r2SCAN+rVV10 with HSE06 band edges predicts that the hexagonal YSi<sub>2</sub>(10-11)/orthorhombic SrTa<sub>2</sub>O<sub>6</sub>(100) interface (remark: this method failed a lab check: a barrier's change between two metals on one substrate) has an E<sub>c</sub> − E<sub>F</sub> at the interface of 0.49 eV and an E<sub>F</sub> − E<sub>v</sub> at the interface of 4.31 eV.

r2SCAN+rVV10 with HSE06 band edges gives the tetragonal V<sub>3</sub>B<sub>2</sub>(100)/orthorhombic Cu<sub>2</sub>MgSiSe<sub>4</sub>(110) interface (remark: this method failed a lab check: a barrier's change between two metals on one substrate) an E<sub>c</sub> − E<sub>F</sub> at the interface of 1.06 eV and an E<sub>F</sub> − E<sub>v</sub> at the interface of 1.05 eV.

r2SCAN+rVV10 with HSE06 band edges gives the orthorhombic Cr<sub>3</sub>C(001)/tetragonal CaCrO<sub>4</sub>(110) interface (remark: this method failed a lab check: a barrier's change between two metals on one substrate) an E<sub>c</sub> − E<sub>F</sub> at the interface of 0.33 eV and an E<sub>F</sub> − E<sub>v</sub> at the interface of 3.23 eV.

r2SCAN+rVV10 with HSE06 band edges predicts that the hexagonal TaB<sub>2</sub>(10-11)/cubic Gd<sub>2</sub>O<sub>3</sub>(110) interface (remark: this method failed a lab check: a barrier's change between two metals on one substrate; 4f levels left out) has an E<sub>c</sub> − E<sub>F</sub> at the interface of 1.92 eV and an E<sub>F</sub> − E<sub>v</sub> at the interface of 3.47 eV.